{"formula": "amorphous In-Zn oxide (In:Zn = 1:2)", "case": "O atom (bonded to 1 In and 3 Zn; to 1 In and 4 Zn without the defect; 2.95 Å from the defect) at interstitial H (charge -1; as a hydroxyl; nearest metals Zn at 2.7 Å, In at 2.7 Å, Zn at 2.8 Å, Zn at 3.1 Å and Zn at 3.1 Å)", "xc": "r²SCAN", "remark": "not checked against measurements; a learned potential made the glass; it may ionize in a larger cell; metals trap two of the electrons, and in HSE06 such forms are almost never as stable as charge +1; includes a lasting rearrangement of the glass; without the cell's charged background, about 0.2 eV higher per unit of positive charge; with the core hole its sign may differ", "initial-state O 1s binding-energy shift (relative to its element's mean in the defect-free film) [eV]": 0.32, "initial-state O 1s binding-energy shift (relative to the same atom without the defect) [eV]": -0.25}
{"formula": "orthorhombic Hf0.5Zr0.5O2(100) on amorphous SiO2", "case": "O atom (bonded to 2 Hf at 2.06 to 2.15 Å and 1 Zr at 2.11 Å; 2.8 Å from the defect's centre; 2.0 Å into the orthorhombic Hf0.5Zr0.5O2 from the interface) at an O vacancy with added 2 F (charge +1; spin moment 1 μB; at the interface) in a stack", "xc": "r2SCAN ΔSCF on HSE06 geometries", "remark": "atoms' shifts narrowly missed their lab check; one small model of the interface; the alloy is an ordered stand-in; the mean of any spin-split line", "core-level O 1s binding-energy shift (relative to the mean line inside the orthorhombic Hf0.5Zr0.5O2 without the defect) [eV]": 0.17}
{"formula": "SF6 adsorbed on Si(111), with one Cl on each top Si atom", "case": "coverage 0.87 per nm², intact", "xc": "r2SCAN+rVV10", "net Bader charge on the adsorbate [e]": -0.01, "vacuum level shift on adsorption [eV]": 0.00}
{"formula": "am-HfO2 with a surface OH concentration of 6.7 per nm²", "case": "surface Hf atom (bonded to 6 O, and to Cl of the adsorbate; 1.4 Å below the adsorbate-free surface's top heavy atom) beside intact adsorbed NbCl5, surface concentration Γ = 0.84 nm⁻²", "xc": "r2SCAN ΔSCF on r2SCAN+rVV10 geometries", "remark": "its lab check passed, but had no case like this; one small patch, and a learned potential made the glass; its calibration, in a metal, may not carry over; a bond of the surface opens; less sure for a transition metal in a compound", "core-level Hf 4f7/2 binding energy (from the vacuum level of the adsorbate-free surface, calibrated to one measured line) [eV]": 21.28}
{"formula": "rock-salt MgO", "case": "Pt substitutional on Mg, spin-polarized, total moment 1 μB at charge state +1 and 2 μB at charge state 0", "xc": "HSE06", "remark": "a lower electronic state was found; such values missed their lab check", "relaxation energy (charge +1, from the geometry of charge 0) [eV]": 1.60, "Huang Rhys factor (charge +1, from the geometry of charge 0)": 23, "effective phonon energy (charge +1, along the +1/0 configuration coordinate) [meV]": 66, "relaxation energy (charge 0, from the geometry of charge +1) [eV]": 1.76, "Huang Rhys factor (charge 0, from the geometry of charge +1)": 26, "effective phonon energy (charge 0, along the +1/0 configuration coordinate) [meV]": 63}
{"formula": "O_i in a-InGaZnO4", "case": "where the defect of charge 0 is a peroxide species, first O coordinated to Ga at 1.88 Å and Zn at 2.07 Å, second to Zn at 2.00 and 2.22 Å, E_F at the bottom of the conduction band, with respect to 1/2 O2", "xc": "DD-PBE0", "remark": "a learned potential made the glass; not checked against measurements, and a related check on crystals missed; one site in one model; includes a lasting rearrangement of the glass", "formation energy (charge -2) [eV]": -1.97}
{"formula": "3C-SiC", "sg": "F-43m", "case": "Cr substitutional on Si, 3C polytype, charge +1, spin 1/2, about D2d symmetry, nucleus: C with 4 Si at 1.88 to 1.89 Å, 3.62 Å from the atom with the most spin, mean of 4 alike", "xc": "r2SCAN on HSE06 geometries", "remark": "in a test radical the isotropic part was over 25% off the all-electron value", "isotropic ¹³C hyperfine coupling a [MHz]": -1.78, "axial ¹³C hyperfine coupling b (A∥ = a + 2b) [MHz]": -0.25}
{"formula": "cubic BN (F-43m) containing 1.3×10²¹ cm⁻³ substitutional C on B sites (1.56% site fraction)", "case": "periodically repeated neutral impurity with 3m point symmetry, at the pure host's r2SCAN lattice constants, SOC not included", "xc": "HSE06 on r2SCAN geometries", "remark": "not checked against measurements", "calculated mean energy of the minority-spin impurity band in the gap (above the valence band edge) [eV]": 0.14, "calculated bottom of the minority-spin impurity band in the gap (above the valence band edge) [eV]": -0.25, "calculated top of the minority-spin impurity band in the gap (above the valence band edge) [eV]": 0.41, "filling of the minority-spin impurity band in the gap [%]": 100, "share on C of the minority-spin impurity band in the gap [%]": 5, "share on C's neighbors of the minority-spin impurity band in the gap [%]": 40}
{"formula": "adlayer of atomic Cu on Al/Cu-terminated θ-CuAl2(101)", "case": "slab area 1.41 × 10⁻¹⁴ cm² per cell", "xc": "RPBE//rev-vdW-DF2", "remark": "not checked against measurements; the surface itself rearranges", "mean formation energy per adsorbate (6.4 per nm², against Cu(s)) [eV]": -0.17, "mean formation energy per adsorbate (23.4 per nm², against Cu(s)) [eV]": 0.03}
{"formula": "Si on Ga's site with added H near the interface of Si3N4 on the polar faces of GaN", "case": "0.8 Å deep in GaN, interface 1, Ga-face (0001) GaN/Si3N4", "xc": "TASK", "remark": "one site in one model; shallow levels aren't counted; its depth differs with its charge", "stable charge with the Fermi level at the VBM of GaN [e]": 2, "stable charge with the Fermi level at the CBM of GaN [e]": 0.00}
{"formula": "amorphous In-Ga-Zn-O (In:Ga:Zn = 10:1:1)", "case": "O atom (bonded to 3 In; 3.93 Å from the defect) at an O vacancy (charge 0; the missing O was bonded to 4 In; nearest metals In at 1.8 Å, In at 2.0 Å, In at 2.4 Å, In at 2.7 Å and In at 3.9 Å)", "xc": "HSE06 on r2SCAN geometries", "remark": "such values missed their lab check; a learned potential made the glass", "quadrupole coupling C_Q of ¹⁷O [MHz]": 3.46}
{"formula": "amorphous In-Ga-Zn oxide (In:Ga:Zn = 1:3:2)", "case": "H that isn't a hydroxyl's at an O vacancy holding one H (charge 0; with one electron trapped on metals)", "xc": "LAK on r2SCAN geometries", "remark": "not checked against measurements; a learned potential made the glass; such forms are almost never the stable ones; some sites may ionize in a larger cell; some sites have a separate and much higher structure than the next lower charge's", "isotropic ¹H hyperfine coupling (mean over the 7 sites where it's bonded to 1 Ga and 1 Zn) [MHz]": 73, "isotropic ¹H hyperfine coupling (mean over the 3 sites where it's bonded to 1 In and 1 Ga) [MHz]": 102}